First-principles data

an extra Mg atom in amorphous SnO2, charge +2, mean over cells / r2SCAN meta-GGA (remark: a learned potential made the glass) / Bader charge of Mg (at the transition state of migration) 1.74 e / net spin moment (at the transition state of migration) 0.0 μB / distance from Mg to its nearest atom (at the transition state of migration) 1.83 Å / strain energy of the glass (at the transition state of migration) 3.20 eV
CW2 in P-31m, No. 162, Cd diffusion by exchange with a vacancy, W-site substitutional–vacancy pair, vacancy also on the W site / r2SCAN meta-GGA / Bader charge of Cd (in the lowest state) 0.51 e / magnetic moment of Cd (in the lowest state) 0 μB / relaxation volume (in the lowest state) -1.0 Å³ / shortest Cd-C distance (in the lowest state) 2.35 Å / shortest Cd-W distance (in the lowest state) 2.73 Å
cubic O3Y2, Si-on-Y substitution, charge +2, C1 but nearly C2 symmetry, local vibrational mode: the highest of 4, mainly a stretch of O-Si / RPBE at r2SCAN's lattice (remark: its lab check passed, but had no case like this) / harmonic wavenumber 755 cm-1
amorphous GeO2, reaction Ge-O + NH3 → Ge-NH2 + H-O of one molecule with one Ge-O bond, at one 1.77 Å bond picked for a low transition state, with the attacked Ge bonded to 4 O, and the leaving O to 2 Ge at an angle of 114° to the bond / transition-state theory on r2SCAN+rVV10 (remark: not checked against measurements; a learned potential made the glass; may be several orders of magnitude too high; no tunnelling or back reaction) / log10 of the rate constant in s⁻¹ (once the molecule is beside the bond, 25 °C) 3.6 / log10 of the rate per bond in s⁻¹ (in equilibrium with the gas at 1 bar, 25 °C) 3.6
MoSi2 in I4/mmm, Rh migration by the interstitial mechanism / r2SCAN meta-GGA (remark: not checked against measurements; may not be converged with the cell's size) / solution energy at the highest saddle (against bulk Rh) 6.85 eV
reaction between H3PO4 and Hf(OH)3(NHHf(OH)3) forming P(O)(OH)2(OHf(OH)3) and Hf(OH)3(NH2) in aqueous solution, solutes in molecular (undissociated) form, 1 M in pure water, implicit solvation only / LC-ωPBE-D3(BJ)/SMD//B3LYP-D4 (remark: checked against only a few measurements) / Gibbs energy of reaction at 25 °C -95.0 kJ/mol
H transfer from adsorbed Ti(CH₃)₂ to the Si/Ti-terminated C54-TiSi₂(131) surface (unit cell with a < b < c) to give Ti(CH₂)(CH₃)* and H* / RPBE//rev-vdW-DF2 (remark: this method puts whole depositions too far uphill) / reaction energy (each species adsorbed separately) 0.67 eV
initially bare monoclinic ZrO2(-111), then modified (O replaced by 2 F: 0.8 per nm²), recoil ejection of ZrF from the surface, kick along the outward normal to the group ZrF as a whole with ligands that it shared with its neighbours, which has 5 Zr-O, 1 Zr-F and 1 F-Zr bonds to the surface and whose Zr lies 1.15 Å below the highest atom, 1.33 nm² cell at 0 K / PBEsol on r2SCAN geometries (remark: not checked against measurements) / frozen-atom removal energy (to take neutral ZrF far away with every atom frozen) 20.99 eV
amorphous LaAlO3, one Ne atom, at one cell's bottleneck, in a ring of 1 Al, 3 La and 4 O atoms, centred 1.43 Å from the nearest atom of the undisturbed glass, closest contact Ne to O 2.36 Å / r2SCAN+rVV10 (remark: a learned potential made the glass; bonds of the glass change; the top is approximate, as no saddle converged) / length of the hop over the barrier 4.4 Å / largest net move of an atom of the glass in the hop over the barrier 0.4 Å / barrier of that single hop from its shallower side (at coarser settings) 1.14 eV / barrier of that single hop from its deeper side (at coarser settings) 1.60 eV
solid Fe(C9H11O)(C5H5) (C9H11O has SMILES CCCC([O-])=C1C=CC=C1), molecular crystal, P212121, Z = 4 (primitive cell) / rev-vdW-DF2 (remark: this method missed its lab check on differences between like compounds) / change in zero-point energy on sublimation -3.4 kJ/mol
pyridine adsorbed on bare Si(111), with adatoms and rest atoms (2×2), coverage 0.65 per nm², intact / ωB97M-V//r2SCAN+rVV10 (remark: the same calculation in r2SCAN+rVV10 missed its lab check) / adsorption energy (negative if bound) -1.66 eV
bare WC(0001), ending in W, ordered monolayer of the phosphonic acid C12H27O3P (R-PO(OH)2 → RPO3H* + ½ H2, R = dodecyl), molecular coverage 3.42 nm⁻², 1 per periodic cell / optB88-vdW on rev-vdW-DF2 geometries (remark: not checked against measurements) / reaction energy per molecule (from the uncoated surface and the gas, negative if favourable) -4.00 eV